First-principles data

At the r2SCAN+rVV10 level, AlGeS (R-3m, rhombohedral) shows a high-frequency edge of the phonon DOS of 439 cm⁻¹, a phonon band center of 244 cm⁻¹, an equivalent Debye temperature for the first phonon frequency moment of 468 K, a maximum phonon gap width Δω_max of 6 cm⁻¹, an energy of zero-point lattice vibrations of 45.4 meV/atom and a gravimetric heat capacity at constant volume (298 K) of 0.497 J/(g K). At the hybrid DFT (HSE06) level, the Hf 4f7/2 core level of HfZrO4 (P-1) shows a core-level binding energy referenced to the VBM of 13.60 eV. At the r2SCAN+rVV10 level, Gd2NBr3 (P-1, triclinic) shows a √⟨u_a²⟩ of Gd at 298 K of 0.099 angstrom, a square root of the b-axis mean-square displacement of Gd at 298 K of 0.102 angstrom, an rms thermal displacement of Gd atoms parallel to c at 298 K of 0.096 angstrom, a √⟨u_a²⟩ of N at 298 K of 0.097 angstrom, a square root of the b-axis mean-square displacement of N at 298 K of 0.107 angstrom and an rms thermal displacement of N atoms parallel to c at 298 K of 0.092 angstrom. At the hybrid DFT (HSE06) level, indium monosulfide (Pnnm, orthorhombic) shows a high-frequency dielectric constant ε∞ of 7.48, an index of refraction of 2.74, an optical birefringence of 0.425, a sub-gap reflectivity R of 0.216 and an electronic polarizability volume of 8.11 Å³ per formula unit. According to DFT (r2SCAN), Rb2Ti(IO3)6 (R-3, rhombohedral) has an electron–LO-phonon coupling constant αe of 5.97, a Fröhlich electron-phonon coupling parameter for holes of 7.74 and an effective LO phonon energy ħω_LO of 46 meV. At the DFT (r2SCAN) level, InGaS2 (I4/mcm, tetragonal) (300 K) shows a lattice thermal conductivity κL of an individual 100 nm crystallite along the a axis of 0.60 W m-1 K-1, a κL ∥ b (within one 100 nm grain) of 0.60 W m-1 K-1 and a lattice thermal conductivity along the c axis within a single 100 nm grain of 4.2 W m-1 K-1. At the r2SCAN+rVV10 level, silver hydrosulfide (Aem2, orthorhombic) (remark: without LO-TO splitting) shows a highest Γ-point phonon frequency of 2542 cm⁻¹. According to r2SCAN and r2SCAN+rVV10, 3R-MoSe2 (R3m) has a max. EO coefficient rij of 1.70 pm/V, a (n³r)_max of 30.6 pm/V and a max. EO figure of merit n³r/εr (εr parallel to the field) of 4.42 pm/V. At the HSE06 + spin-orbit coupling level, holes in Na3VOS3 (Cmc21) shows a Seebeck coefficient S at T = 600 K and doping concentration 1e+18 cm⁻³ of 721 μV K⁻¹, a Seebeck coefficient S at T = 600 K and doping concentration 1e+19 cm⁻³ of 522 μV K⁻¹, a Seebeck coefficient S at T = 600 K and doping concentration 1e+20 cm⁻³ of 326 μV K⁻¹ and a Seebeck coefficient S at T = 600 K and doping concentration 1e+21 cm⁻³ of 140 μV K⁻¹. At the r2SCAN+rVV10 level, BaInGeF (P4/nmm, tetragonal) (300 K) (remark: metallic, and in good metals electrons carry most of the heat; the lattice part leaves out scattering by electrons, so may be too high) shows a κ_lat (a axis) of 3.8 W m-1 K-1, a κL,b of 3.8 W m-1 K-1 and a c-axis phonon thermal conductivity kph of 2.0 W m-1 K-1. According to DFT (r2SCAN), Rb2Hg(SeO3)2 (R-3m) has an rms vibrational amplitude of rubidium along a single axis at T = 0 K of 0.052 angstrom, an rms vibrational amplitude of mercury along a single axis at T = 0 K of 0.038 angstrom, an rms vibrational amplitude of selenium along a single axis at T = 0 K of 0.044 angstrom and an rms vibrational amplitude of oxygen along a single axis at T = 0 K of 0.072 angstrom. According to DFT (r2SCAN), Li3RuO4 (P2/c) has an energy above the convex hull of 0.0 meV/atom, a cohesive energy of 4.61 eV/atom and a theoretical density of 4.35 g/cm³.